DFT results

- tetragonal Sc2TiZn3 (#123): r2SCAN Curie–Weiss θ -64 K
- monoclinic Ba8Au2Si (#8), 197Au Mössbauer spectroscopy: r2SCAN quadrupole splitting (QS) at the Au site -1.93 mm/s, electric field gradient Vzz at Au -17.6 ×10²¹ V/m², asymmetry parameter η of the Au EFG tensor 0.44
- rhombohedral antimony triselenide, hole transport: HSE06 + spin-orbit coupling Seebeck coefficient (1e+21 cm⁻³ doping, 600 K) 75 uV/K
- monoclinic Sc4Pt2In5 (#10): r2SCAN electric field gradient Vzz at Pt 32.0 ×10²¹ V/m², asymmetry parameter η of the Pt EFG tensor 0.51
- cubic V3Al2N (#213): r2SCAN distance to the convex hull 33 meV atom⁻¹
- monoclinic CuAuSe2S2 (#11): r2SCAN electric field gradient Vzz at Au 25.0 ×10²¹ V/m², asymmetry parameter η of the Au EFG tensor 0.24
- orthorhombic LuCoH3 (#63): r2SCAN lowest magnon velocity 9.1 km s⁻¹
- monoclinic VO2F (vanadium dioxyfluoride) (#9): r2SCAN rms displacement u_rms of F along [100] at T = 298 K 0.102 angstrom, √⟨u_b²⟩ of F at 298 K 0.096 angstrom, u_rms of F along c at 298 K 0.100 angstrom
- PtCu4Si (C2/m): r2SCAN electric field gradient Vzz at Pt 9.80 ×10²¹ V/m², asymmetry parameter η of the Pt EFG tensor 0.39
- tetragonal Ca4Pd3Au (#123): r2SCAN electric field gradient Vzz at Au -0.23 ×10²¹ V/m², asymmetry parameter η of the Au EFG tensor 0.00
- Hf3O3N2 (Cmcm), Cr on Hf's site, site 8f at 0 0.14 0.56: r2SCAN with HSE06 band edges charge-state transition level (+/2+) referenced to the VBM 0.75 eV, charge-state transition level (+/2+) under the CBM 3.82 eV
- orthorhombic CsEuMnO3 (#63): r2SCAN+U shifted to the HSE06 gap direct-transition absorption coefficient α(589 nm) 12 per μm
- Ni–W–Ti glass (68 at.% Ni, 21 at.% W and 11 at.% Ti): r2SCAN (remark: a learned potential made the glass; the density missed its lab check) mean coordination by solid-angle shells 12.212, mean bond length by solid-angle shells 2.581 Å
- orthorhombic SrMg2Au (#63): r2SCAN electric field gradient Vzz at Au 17.6 ×10²¹ V/m², asymmetry parameter η of the Au EFG tensor 0.92, magnitude of e²qQ/h at the Au site 232 MHz, maximum gold nuclear quadrupole resonance (NQR) frequency 131 MHz
- FeSe2(101)/KN3(112) heterojunction: r2SCAN+rVV10 with HSE06 band edges ΔEv (film relative to the substrate) 1.65 eV, ΔEc (film relative to the substrate) -2.32 eV
- CrPt9Zn2 (P4/mmm): r2SCAN + spin-orbit coupling orbital moment μL of Cr for b-axis magnetisation 0.100 μB, Cr orbital moment for magnetization along the a axis 0.089 μB
- tetragonal Pd2AgAu (#123), 197Au Mössbauer spectroscopy: r2SCAN quadrupole splitting (QS) at the Au site -0.51 mm/s, electric field gradient Vzz at Au -4.80 ×10²¹ V/m², asymmetry parameter η of the Au EFG tensor 0.00
- rhombohedral LiMn3(HSeO3)6(SeO3)2 (#148), 300 K: r2SCAN+U cutoff frequency for 90% of the phonon heat transport in 100 nm grains 236 1/cm
- tetragonal LaTaO4 (lanthanum tantalate) (#88), n-type carriers: HSE06 + spin-orbit coupling Seebeck coefficient (1e+18 cm⁻³ doping, 600 K) -787 uV/K, Seebeck coefficient (1e+19 cm⁻³ doping, 600 K) -589 uV/K, Seebeck coefficient (1e+20 cm⁻³ doping, 600 K) -390 uV/K, Seebeck coefficient (1e+21 cm⁻³ doping, 600 K) -192 uV/K
- CsHg2 (Imma): r2SCAN electric field gradient Vzz at Hg 9.32 ×10²¹ V/m², asymmetry parameter η of the Hg EFG tensor 0.85
- 2D heterostructure Bi2Te2S/GeH: HSE06 with a spin-orbit shift (remark: unreliable, as it has next to no gap) theoretical Eg(bottom layer) 1.952 eV, theoretical Eg(top layer) 0.576 eV
- orthorhombic SrLaAu4 (#71): r2SCAN asymmetry parameter η of the La EFG tensor 0.18
- monoclinic MnNi2Pt8 (#12): r2SCAN asymmetry parameter η of the Ni EFG tensor 0.19
- alpha-SnO (P4/nmm), K on Sn's site next to a vacancy of O: HSE06 (remark: at or just beyond a band edge in HSE06) charge-state transition level (-/+) under the CBM 0.00 eV